Calculated properties

r2SCAN, averaged at 300 K run on AgAuBr2 [C2/m] finished: average effective mass of holes = 0.87 m_e
rev-vdW-DF2 run on PdSe₂Br₆ [#12] finished: formation enthalpy = -0.12 eV atom⁻¹
r2SCAN, of the electrons alone, at long wavelengths run on RbTaMoO6 [P1] finished: refr. index = 2.088, refractive index anisotropy (Δn) = 0.073
r2SCAN run on Li3Cu2Al [P-3m1] finished: calculated density = 3.54 g cm⁻³, energy above the convex hull of competing phases = 22 meV atom⁻¹, E_coh = 2.80 eV atom⁻¹, Fermi-level density of states = 0.33 per eV per atom
r2SCAN+rVV10 run on Y₈C₆I₉ [#12] finished: calculated density = 5.24 g cm⁻³, energy above the convex hull of competing phases = 14 meV atom⁻¹, E_coh = 5.24 eV atom⁻¹, Fermi-level density of states = 0.16 per eV per atom
AMSET in r2SCAN with spin-orbit coupling run on MgGeTeO₆ [#149], temperature: 300, carriers: electrons, doping: 19 finished: electron mobility at 300 K (AMSET) = 124 cm²/Vs, AMSET thermopower at n = 10¹⁹ cm⁻³ and T = 300 K = -152 μV/K, (S²σ)_max (n-type, T = 300 K, AMSET) = 3.4 μW/(cm K²)
r2SCAN run on PtGeS [R3m] finished: mean atomic volume = 19.2 Å3/atom
r2SCAN run on LiMg₂Pt₃Sb₃ [#156] finished: formation enthalpy = -0.74 eV atom⁻¹
r2SCAN run on ordered Mg₀.₅Zn₀.₅O [#33] (remark: without LO-TO splitting) finished: highest Γ-point phonon frequency = 578 cm-1
HSE06 run on NaY(O₂)₂ [#70] finished: mean atomic volume = 12.5 Å3/atom
r2SCAN run on PaH2 [Fm-3m], no spin finished: computed bandgap = 0.00 eV
r2SCAN run on Na₂ZrI₆ [#162] finished: mean atomic volume = 38.7 Å3/atom